Simulation summary

HSE06 hybrid DFT run on KB3S5 (space group P1), +2.4% uniaxial strain along [010], other dimensions held finished: min. optical phonon freq. at Γ (imag. as negative) = 59.10 cm-1
DFT (PBEsol) run on Mg2SeTe (space group I-42d), +1.5% biaxial strain in the (100) plane finished: min. optical phonon freq. at Γ (imag. as negative) = 58.67 cm-1, isotropic average of the lattice thermal conductivity tensor at room temperature = 7.464 W m⁻¹ K⁻¹, in-plane (⊥ c) lattice thermal conductivity at room temperature = 7.499 W m⁻¹ K⁻¹, c-axis κ_lat at room temperature = 7.392 W m⁻¹ K⁻¹, average lattice thermal conductivity of the isotopically pure crystal at room temperature = 7.710 W m⁻¹ K⁻¹
HSE06 hybrid DFT run on V4FeMo3 (space group Fmmm) finished: min. optical phonon freq. at Γ (imag. as negative) = 84.49 cm-1
PET-OMat-S (machine-learned potential) run on PtRh (space group I4_1/amd) finished: min. optical phonon freq. at Γ (imag. as negative) = 120.1 cm-1
rigid-ion Morse (force field) run on ordered Mg0.8Zn0.2O (space group Immm) finished: min. optical phonon freq. at Γ (imag. as negative) = 158.8 cm-1
r²SCAN+D3(BJ) run on In2BiSbTe6 (space group Cm), +6.75% shear strain between [100] and [010] finished: min. optical phonon freq. at Γ (imag. as negative) = 30.99 cm-1
DFT (PBEsol) run on ordered YSi0.75Ge0.25 (space group Cm) finished: min. optical phonon freq. at Γ (imag. as negative) = 111.1 cm-1
r2SCAN meta-GGA run on Ga2Al2PN3 (space group Pmm2) finished: min. optical phonon freq. at Γ (imag. as negative) = 125.7 cm-1
HSE06 hybrid DFT run on Hf2YN3 (space group P-3m1) finished: min. optical phonon freq. at Γ (imag. as negative) = 103.7 cm-1
PET-OMAD-S (machine-learned potential) run on ZnS (zinc sulfide) (space group R3m) finished: min. optical phonon freq. at Γ (imag. as negative) = 56.10 cm-1
PET-OMat-S (machine-learned potential) run on Sn5GeSi3C (space group Cm), -4.5% biaxial strain in the (001) plane finished: min. optical phonon freq. at Γ (imag. as negative) = 38.98 cm-1
GFN1-xTB (tight binding) run on Al5InP4As2 (space group P3m1) finished: min. optical phonon freq. at Γ (imag. as negative) = 24.16 cm-1
EAM (force field) run on Pd5Mo (space group P-62m) finished: min. optical phonon freq. at Γ (imag. as negative) = 71.56 cm-1
r2SCAN meta-GGA run on CdAlPSe (space group R3m) finished: min. optical phonon freq. at Γ (imag. as negative) = 66.21 cm-1, isotropic average of the lattice thermal conductivity tensor at room temperature = 13.47 W m⁻¹ K⁻¹, in-plane (⊥ c) lattice thermal conductivity at room temperature = 14.57 W m⁻¹ K⁻¹, c-axis κ_lat at room temperature = 11.27 W m⁻¹ K⁻¹, average lattice thermal conductivity of the isotopically pure crystal at room temperature = 14.05 W m⁻¹ K⁻¹
DFT (PBEsol) run on ordered Hg0.5Zn0.5S (space group R3m) finished: min. optical phonon freq. at Γ (imag. as negative) = 38.39 cm-1, isotropic average of the lattice thermal conductivity tensor at room temperature = 2.413 W m⁻¹ K⁻¹, in-plane (⊥ c) lattice thermal conductivity at room temperature = 2.728 W m⁻¹ K⁻¹, average lattice thermal conductivity of the isotopically pure crystal at room temperature = 2.455 W m⁻¹ K⁻¹
vdW-DF3-opt1 run on MgMoN2 (space group P63/mmc), +3% biaxial strain in the (10-10) plane finished: min. optical phonon freq. at Γ (imag. as negative) = 104.5 cm-1